DFT results

dissociation of adsorbed H2O into adsorbed OH and H on F-precovered Mo(110) (10.7 F atoms per nm²), A = 1.12 nm²; rev-vdW-DF2 (remark: this method missed its lab check on clean surfaces' barriers; the layer has a lower arrangement that the search missed; the barrier may be too high, as the path starts above the reactants' lowest state; any barrier to entering the layer is left out); transition-state energy referenced to the vapour-phase reactant -0.06 eV
reaction Ru(EtCp)2* → Ru(cyclo[C(CHCH3)CHCHCHCH])(EtCp)* + H* on Ru(0001) precovered with 0.6 (EtCp) per nm², A = 1.59 nm²; r2SCAN+rVV10//rev-vdW-DF2 (remark: the same calculation in rev-vdW-DF2 missed its lab check on clean surfaces' barriers; any barrier to entering the layer is left out); transition-state energy referenced to the vapour-phase reactant -1.15 eV
reaction Al(hfac)(CH3)2* → Al(hfac)(CH3)* + CH3* on Rh(111), hfac: hexafluoroacetylacetonate; rev-vdW-DF2 (remark: this method missed its lab check; the barrier may be far too high, as the path may not begin at the reactant's lowest pose; the path may not begin at the reactant's pose); transition-state energy referenced to the vapour-phase reactant -2.23 eV